- orthorhombic In4GaAs5 (Imm2): MACE-MPA-0+D3(BJ) (machine-learned potential) Voigt–Reuss–Hill shear modulus 21.98 GPa, Young's modulus (Voigt–Reuss–Hill average) 58.66 GPa, highest Γ-point phonon frequency of the simulation cell 245.0 cm-1, Hill-averaged Poisson ratio 0.334, empirical-model Hv 3.320 GPa, longitudinal wave speed cL in a polycrystal 4.026 km/s
- (001) Au surface, film thickness 10.2 Å: EAM (force field) γ_surf 0.9 J/m2; vs observed: Au (Fm-3m): mean surface energy = 1.35 J/m²
- monoclinic GaAl3O6 (Cm), N_O defect (site 1 of 6), substitution level 1/18: PBE0@PBE theoretical highest occupied to lowest unoccupied eigenvalue gap 3.910 eV, net spin magnetisation per cell 1 μB, maximum spin magnetic moment on a single atom 0.289 μB
- tetragonal La2BiO2 (I4/mmm), v_La (q = 0) defect, 25-atom host supercell, chemical potentials taken from the elemental phases: GGA-PBEsol E_form 7.1 eV